Simulation summary

Compound & System & Functional & Remark & Result \\
\hline
amorphous In-Ga mixed oxide with a molar In-to-Ga ratio of 3:1 & In atom (bonded to 6 O; 2.81 Å from the defect) at interstitial H (charge -1; as a hydroxyl; nearest metals In at 2.4 Å, Ga at 2.6 Å, In at 2.6 Å, In at 2.7 Å and In at 2.8 Å) & HSE06 on r2SCAN geometries & such values missed their lab check, which had only other elements; a learned potential made the glass; it may ionize in a larger cell; metals trap two of the electrons, and in HSE06 such forms are almost never as stable as charge +1 & ¹¹⁵In quadrupolar coupling constant C_Q 105 MHz \\
amorphous InGaZnO_x (In/Ga/Zn molar ratio 5/1/3) & In atom (bonded to 6 O; 3.98 Å from the defect) at interstitial H (charge -1; as H on metal; nearest metals Zn at 1.7 Å, In at 1.9 Å, In at 2.7 Å, In at 3.3 Å and Ga at 3.3 Å) & LAK on r2SCAN geometries & such values missed their lab check, which had only other elements; a learned potential made the glass; usually not the lowest form at this charge & ¹¹⁵In quadrupolar coupling constant C_Q 91 MHz \\
amorphous In-Ga-Zn oxide (In:Ga:Zn = 3:1:2) & In atom (bonded to 6 O; 3.50 Å from the defect) at an O vacancy holding one H (charge +1; as H on metal; the missing O was bonded to 3 In and 1 Ga; nearest metals Ga at 1.9 Å, In at 2.2 Å, In at 2.3 Å, In at 2.7 Å and Zn at 3.0 Å) & LAK on r2SCAN geometries & such values missed their lab check, which had only other elements; a learned potential made the glass & ¹¹⁵In quadrupolar coupling constant C_Q 189 MHz \\
amorphous In-Zn mixed oxide with a molar In-to-Zn ratio of 5:1 & In atom (bonded to 6 O at 2.11 to 2.31 Å), quenched structure 5, no defects & HSE06 on r2SCAN geometries & such values missed their lab check, which had only other elements; a learned potential made the glass; the sign means little, as η is near 1 & ¹¹⁵In quadrupolar coupling constant C_Q -167 MHz \\
amorphous In-Ga mixed oxide with a molar In-to-Ga ratio of 1:5 & In atom (bonded to 6 O at 2.10 to 2.36 Å), quenched structure 5, no defects & r2SCAN & such values missed their lab check, which had only other elements; a learned potential made the glass & ¹¹⁵In quadrupolar coupling constant C_Q 185 MHz; EFG tensor asymmetry 0.46 \\
amorphous InGaZnO_x (In/Ga/Zn molar ratio 1/2/1) & In atom (bonded to 6 O; 2.64 Å from the defect) at interstitial H (charge +1; as a hydroxyl; nearest metals Zn at 2.3 Å, In at 2.4 Å, Ga at 2.6 Å, In at 2.6 Å and Ga at 2.8 Å) & HSE06 on r2SCAN geometries & such values missed their lab check, which had only other elements; a learned potential made the glass & ¹¹⁵In quadrupolar coupling constant C_Q 164 MHz \\
amorphous In-Ga-Zn oxide (In:Ga:Zn = 3:1:1) & In atom (bonded to 5 O at 2.08 to 2.23 Å), defect-free, quenched sample 7 & r2SCAN & such values missed their lab check, which had only other elements; a learned potential made the glass; the sign means little, as η is near 1 & ¹¹⁵In quadrupolar coupling constant C_Q 152 MHz; EFG tensor asymmetry 0.96 \\
amorphous In-Zn mixed oxide with a molar In-to-Zn ratio of 1:2 & In atom (bonded to 5 O and 1 H; to 5 O without the defect; 1.96 Å from the defect) at interstitial H (charge -1; as H on metal; nearest metals Zn at 1.8 Å, In at 2.0 Å, Zn at 2.8 Å, Zn at 3.0 Å and In at 3.0 Å) & r2SCAN & such values missed their lab check, which had only other elements; a learned potential made the glass; usually not the lowest form at this charge & ¹¹⁵In quadrupolar coupling constant C_Q -123 MHz; EFG tensor asymmetry 0.86 \\
amorphous In-Ga mixed oxide with a molar In-to-Ga ratio of 2:1 & In atom (bonded to 7 O at 2.08 to 2.38 Å), quenched structure 8, no defects & r2SCAN & such values missed their lab check, which had only other elements; a learned potential made the glass & ¹¹⁵In quadrupolar coupling constant C_Q -254 MHz; EFG tensor asymmetry 0.25 \\
amorphous In2O3 & In atom (bonded to 6 O; 3.69 Å from the defect) at an O vacancy holding one H (charge +1; as H on metal; the missing O was bonded to 3 In; nearest metals In at 2.1 Å, In at 2.2 Å, In at 2.3 Å, In at 3.1 Å and In at 3.2 Å) & HSE06 on r2SCAN geometries & such values missed their lab check, which had only other elements; a learned potential made the glass & ¹¹⁵In quadrupolar coupling constant C_Q -161 MHz \\
amorphous In-Zn mixed oxide with a molar In-to-Zn ratio of 1:5 & In atom (bonded to 5 O; 3.95 Å from the defect) at an O vacancy (charge 0; the missing O was bonded to 1 In and 3 Zn; nearest metals Zn at 1.5 Å, Zn at 2.0 Å, Zn at 2.4 Å, In at 2.5 Å and Zn at 3.1 Å) & r2SCAN & such values missed their lab check, which had only other elements; a learned potential made the glass & ¹¹⁵In quadrupolar coupling constant C_Q -143 MHz; EFG tensor asymmetry 0.79 \\
amorphous InGaZnO_x (In/Ga/Zn molar ratio 10/1/1) & In atom (bonded to 6 O; 3.75 Å from the defect) at interstitial H (charge -1; as a hydroxyl; nearest metals In at 2.4 Å, In at 2.7 Å, In at 2.8 Å, Ga at 2.9 Å and In at 3.4 Å) & r2SCAN & such values missed their lab check, which had only other elements; a learned potential made the glass; the structure isn't a minimum in HSE06; it may ionize in a larger cell; metals trap two of the electrons, and in HSE06 such forms are almost never as stable as charge +1; includes a lasting rearrangement of the glass & ¹¹⁵In quadrupolar coupling constant C_Q 155 MHz; EFG tensor asymmetry 0.67 \\
amorphous In-Ga mixed oxide with a molar In-to-Ga ratio of 1:1 & In atom (bonded to 6 O; 3.36 Å from the defect) at interstitial H (charge +1; as a hydroxyl; nearest metals In at 2.6 Å, In at 2.6 Å, In at 3.0 Å, In at 3.4 Å and In at 3.4 Å) & LAK on r2SCAN geometries & such values missed their lab check, which had only other elements; a learned potential made the glass; the sign means little, as η is near 1 & ¹¹⁵In quadrupolar coupling constant C_Q -140 MHz \\
amorphous In-Zn mixed oxide with a molar In-to-Zn ratio of 1:3 & In atom (bonded to 6 O; 3.49 Å from the defect) at interstitial H (charge -1; as H on metal; nearest metals Zn at 1.7 Å, Zn at 1.8 Å, Zn at 2.4 Å, Zn at 3.0 Å and Zn at 3.3 Å) & LAK on r2SCAN geometries & such values missed their lab check, which had only other elements; a learned potential made the glass; it may ionize in a larger cell; usually not the lowest form at this charge; the sign means little, as η is near 1 & ¹¹⁵In quadrupolar coupling constant C_Q 334 MHz \\
amorphous In-Ga mixed oxide with a molar In-to-Ga ratio of 1:2 & In atom (bonded to 5 O; 3.76 Å from the defect) at interstitial H (charge +1; as a hydroxyl; nearest metals Ga at 2.2 Å, Ga at 2.4 Å, Ga at 2.5 Å, In at 2.9 Å and Ga at 3.3 Å) & HSE06 on r2SCAN geometries & such values missed their lab check, which had only other elements; a learned potential made the glass & ¹¹⁵In quadrupolar coupling constant C_Q 418 MHz \\
amorphous In-Ga-Zn oxide (In:Ga:Zn = 2:3:1) & In atom (with a share of the trapped electrons; neighbours O at 2.08, 2.22, 2.25 and 2.56 Å; nearest metal Ga at 2.68 Å; 5.34 Å from the defect) at interstitial H (charge -1; as a hydroxyl; nearest metals Ga at 2.6 Å, Ga at 2.6 Å, Ga at 2.8 Å, Ga at 3.4 Å and Zn at 3.4 Å) & r2SCAN & such values missed their lab check, which had only other elements; a learned potential made the glass; it may ionize in a larger cell; metals trap two of the electrons, and in HSE06 such forms are almost never as stable as charge +1 & ¹¹⁵In quadrupolar coupling constant C_Q -328 MHz; EFG tensor asymmetry 0.62 \\
amorphous In-Zn mixed oxide with a molar In-to-Zn ratio of 2:1 & In atom (bonded to 6 O at 2.14 to 2.27 Å), quenched structure 6, no defects & r2SCAN & such values missed their lab check, which had only other elements; a learned potential made the glass & ¹¹⁵In quadrupolar coupling constant C_Q -130 MHz; EFG tensor asymmetry 0.29 \\
amorphous InGaZnO_x (In/Ga/Zn molar ratio 1/3/2) & In atom (with a share of the trapped electrons; neighbours O at 2.23, 2.24, 2.25, 2.25 and 2.46 Å; nearest metal Ga at 2.57 Å; 3.62 Å from the defect) at interstitial H (charge -1; as a hydroxyl; nearest metals Ga at 2.3 Å, Zn at 2.4 Å, Zn at 2.7 Å, In at 2.8 Å and Ga at 2.8 Å) & LAK on r2SCAN geometries & such values missed their lab check, which had only other elements; a learned potential made the glass; metals trap two of the electrons, and in HSE06 such forms are almost never as stable as charge +1; includes a lasting rearrangement of the glass & ¹¹⁵In quadrupolar coupling constant C_Q -348 MHz; EFG tensor asymmetry 0.76 \\
amorphous InGaZnO_x (In/Ga/Zn molar ratio 1/4/1) & In atom (bonded to 5 O; 3.74 Å from the defect) at interstitial H (charge -1; as H on metal; nearest metals Ga at 1.6 Å, Zn at 2.4 Å, Ga at 2.8 Å, Zn at 2.9 Å and Ga at 3.0 Å) & LAK on r2SCAN geometries & such values missed their lab check, which had only other elements; a learned potential made the glass; usually not the lowest form at this charge & ¹¹⁵In quadrupolar coupling constant C_Q -266 MHz \\
amorphous InGaZnO_x (In/Ga/Zn molar ratio 2/1/1) & In atom (bonded to 6 O at 2.08 to 2.28 Å), quenched structure 8, no defects & r2SCAN & such values missed their lab check, which had only other elements; a learned potential made the glass & ¹¹⁵In quadrupolar coupling constant C_Q 106 MHz; EFG tensor asymmetry 0.62 \\
amorphous InGaZnO_x (In/Ga/Zn molar ratio 1/1/2) & In atom (bonded to 5 O at 2.02 to 2.61 Å), quenched structure 8, no defects & HSE06 on r2SCAN geometries & such values missed their lab check, which had only other elements; a learned potential made the glass & ¹¹⁵In quadrupolar coupling constant C_Q -326 MHz \\
amorphous InGaZnO_x (In/Ga/Zn molar ratio 2/1/3) & In atom (bonded to 4 O; to 5 O without the defect; 2.46 Å from the defect) at an O vacancy (charge 0; the missing O was bonded to 3 In and 1 Zn; nearest metals In at 1.7 Å, Zn at 1.9 Å, In at 2.5 Å, In at 2.6 Å and In at 3.2 Å) & HSE06 on r2SCAN geometries & such values missed their lab check, which had only other elements; a learned potential made the glass; includes a lasting rearrangement of the glass; the sign means little, as η is near 1 & ¹¹⁵In quadrupolar coupling constant C_Q 279 MHz \\
amorphous InGaZnO_x (In/Ga/Zn molar ratio 4/1/1) & In atom (bonded to 5 O at 2.03 to 2.36 Å), quenched structure 6, no defects & r2SCAN & such values missed their lab check, which had only other elements; a learned potential made the glass & ¹¹⁵In quadrupolar coupling constant C_Q 279 MHz; EFG tensor asymmetry 0.78 \\
amorphous InGaZnO_x (In/Ga/Zn molar ratio 5/1/6) & In atom (bonded to 6 O; 2.55 Å from the defect) at interstitial H (charge +1; as a hydroxyl; nearest metals In at 2.6 Å, In at 2.7 Å, In at 2.7 Å, Zn at 2.9 Å and Ga at 2.9 Å) & LAK on r2SCAN geometries & such values missed their lab check, which had only other elements; a learned potential made the glass; includes a lasting rearrangement of the glass & ¹¹⁵In quadrupolar coupling constant C_Q 127 MHz \\